First-principles data

According to PBE0-D3(BJ)/SMD//B3LYP-D4, the aqueous oxidation of the Si-Ge bond of Si(OH)-Ge at a corner of a ten-atom cage cut from silicon and capped with H, as on a (111) face, with Si elsewhere (a cluster model of SiGe) by H2O2 (3 further explicit waters, etchant at 1 mol/L, multistep oxidation) (remark: this method missed its lab check; the change with temperature is unreliable; ωB97M-V's barriers for Ge and SiGe are far above those from measured etch rates) has a per-bond log10 TST rate (rate in s⁻¹) for 1 M etchant at T = 80 °C of -1.0.

At the r2SCAN-D4/SMD//B3LYP-D4 level, hydrolysis of the Ti–O bond in the TiO2 cluster model Ti(OH)3-OTi(OH)3 by H2O in aqueous solution (extra explicit H2O: 3, medium: pure water, reaction: hydrolysis) (remark: this method missed its lab check; the change with temperature is unreliable; the metal has fewer neighbors than in many solids, so may react far more easily than its film; the metal may hold too few waters; ωB97M-V's barriers on metals are below measured ones; forms with a further bridge, which can be much lower, were left out) shows a log10 of the pseudo-first-order Eyring rate constant per bond in s⁻¹ at 80 °C in pure water of 5.9.

At the PBE0-D3(BJ)/SMD//B3LYP-D4 level, the combined attack of HF and H3O⁺ on a Si(OH)3-OSi(OH)2F cluster representing SiO2 with Si–O bond rupture in aqueous medium (associative mechanism, 3 additional explicit waters, preformed etchant complex at 1 mol/L) (remark: this method missed its lab check; the change with temperature is unreliable; a lower path may exist) shows a lg(k/s⁻¹) per bond from Eyring theory at 80 °C and c(preassociated etchant) = 1 mol/L of 2.0.

According to LC-ωPBE-D3(BJ)/SMD//B3LYP-D4, the aqueous cleavage of the Si-O bond of SiF3-OSi(OH)3 (a cluster model of SiO2) by water (4 further explicit waters, in pure water, associative path) (remark: this method missed its lab check; the change with temperature is unreliable) has a log10 of the pseudo-first-order Eyring rate constant per bond in s⁻¹ at 80 °C in pure water of 5.3 and a log10 of the pseudo-first-order Eyring rate constant per bond in s⁻¹ at 160 °C in pure water of 4.9.

At the ωB97M-V/C-PCM//B3LYP-D4 level, NH2O⁻ attack on Si(SiH3)(OH)2-H (a cluster representing silicon) with Si–H cleavage in water (microsolvated by 3 extra waters, 1 mol/L etchant, associative route) (remark: this method missed its lab check; the change with temperature is unreliable; a lower path may exist) shows a per-bond log10 TST rate (rate in s⁻¹) for 1 M etchant at T = 80 °C of 3.4.

At the r2SCAN-D4/SMD//B3LYP-D4 level, Si(OSiH3)(OH)2–OSiH3 + H3O⁺(aq) (Si–O acid hydrolysis, SiO2 cluster model) (etchant 1 mol dm⁻³, 1 additional explicit solvent water, associative mechanism) (remark: this method missed its lab check; the change with temperature is unreliable; with so few waters the barrier may be far off) shows a per-bond log10 TST rate (rate in s⁻¹) for 1 M etchant at T = 80 °C of -0.8 and a per-bond log10 TST rate (rate in s⁻¹) for 1 M etchant at T = 160 °C of 0.2.

According to PBE0-D3(BJ)/SMD//B3LYP-D4, the combined attack of HF and H3O⁺ on a Hf(OH)3-OHf(OH)3 cluster representing HfO2 with Hf–O bond rupture in aqueous medium (reactants plus 3 explicit H2O, preformed etchant complex conc. 1 M, incoming group attaches to the metal first) (remark: this method missed its lab check; the metal has fewer neighbors than in many solids, so may react far more easily than its film; the metal may hold too few waters; ωB97M-V's barriers on metals are below measured ones; forms with a further bridge, which can be much lower, were left out) has a lg(k/s⁻¹) per bond from Eyring theory at 25 °C and c(preassociated etchant) = 1 mol/L of 3.0.

At the PBE0-D3(BJ)/SMD//B3LYP-D4 level, Ti-O bond breaking by HF2⁻(aq) in TiO2 modeled as a Ti(OH)F2-OTi(OH)3 cluster (with 3 extra explicit water molecules and 1 M etchant, route where the new group first attaches to the metal) (remark: this method missed its lab check; the change with temperature is unreliable; the metal has fewer neighbors than in many solids, so may react far more easily than its film; the metal may hold too few waters; ωB97M-V's barriers on metals are below measured ones; forms with a further bridge, which can be much lower, were left out) shows a per-bond log10 TST rate (rate in s⁻¹) for 1 M etchant at T = 80 °C of 4.0.

At the DLPNO-CCSD(T)/CBS//B3LYP-D4 plus ωB97M-V/SMD solvation level, Si-H bond cleavage in SiH(GeH3)F-H (SiGe cluster model) by aqueous OH⁻ (microsolvated by 3 extra waters, 1 mol/L etchant, associative route) (remark: this method missed its lab check; the change with temperature is unreliable; rough, as its top isn't a saddle) shows a per-bond log10 TST rate (rate in s⁻¹) for 1 M etchant at T = 80 °C of 5.8.

According to LC-ωPBE-D3(BJ)/SMD//B3LYP-D4, W-O bond breaking by OH⁻(aq) in WO3 modeled as a WO2(OH)-OWO2OH cluster (6 additional explicit water molecules, 1 M etchant, hydrolysis) (remark: this method missed its lab check; the change with temperature is unreliable; the metal has fewer neighbors than in many solids, so may react far more easily than its film; the metal may hold too few waters; ωB97M-V's barriers on metals are below measured ones; forms with a further bridge, which can be much lower, were left out) has a per-bond log10 TST rate (rate in s⁻¹) for 1 M etchant at T = 80 °C of 7.0.

At the ωB97M-V/SMD//B3LYP-D4 level, the gallium silicate model compound Si(OH)3-OGa(OH)2(H2O) undergoing Si–O cleavage by HF2⁻ in aqueous medium (microsolvated by 3 extra waters, 1 mol/L etchant, associative route) (remark: this method missed its lab check; the change with temperature is unreliable; the metal has fewer neighbors than in many solids, so may react far more easily than its film; the metal may hold too few waters; forms with a further bridge, which can be much lower, were left out) shows a per-bond log10 TST rate (rate in s⁻¹) for 1 M etchant at T = 80 °C of 6.3.